First-principles data

rhombohedral ordered In0.2Al0.8P0.4As0.6 (R3m, no. 160), (11-20) face, 6.0 Å slab | DFT-PBE | electron affinity: 5.1 eV
ZrS3 (zirconium trisulfide), free-standing 2D crystal | DFT-PBEsol | electron affinity: 4.9 eV